Task: estimate the RPBE//r²SCAN+rVV10 result for the reaction O-H* + SiMe3(NMe2) → O-SiMe3* + HNMe2 (first ligand exchange) on amorphous SiO₂ surface bearing 4.1 OH groups per nm² (in-plane supercell area 1.45 nm²) (remark: r2SCAN+rVV10 missed its lab check on barriers; a barrierless path may exist; a higher saddle may lie on the way; one patch of a glass that a learned potential made; the saddle covers only a later part of the step; the saddle covers only part of the step).
Answer: reverse barrier (from the adsorbed products) 1.23 eV

Q: What does r²SCAN+rVV10 give for the etch step (*Si)SiF3 + Cl(g) → *Si• + SiClF3(g) (Cl• breaking the last Si-Si back bond; once the site has reacted with 2 F2) on Si(111) with one F on each top Si atom (1.15 nm² slab cell) (remark: this method missed its lab check on barriers; an adsorbed atom starts beneath the surface; its electronic state is in doubt; semilocal DFT tends to lower or remove radicals' barriers)?
A: The reverse barrier (from the adsorbed products) is 3.18 eV and the overall barrier (largest rise from any state to a later one, desorption included) is 0.40 eV.

Q: What does r2SCAN give for a silicon dangling bond with two O back-bonds and one Si back-bond near the SiO₂/Si(110) interface (1.4 Å into the amorphous SiO2 from interface 1, total charge 0, reaction: Si• + NH3 → Si-NH2 + H) (remark: one path at one site in one model; the bonds that change differ from those named; the released atom ends up bonded, not free; only one step of a longer route, starting from an intermediate; not checked against measurements)?
A: The reverse barrier is 0.56 eV.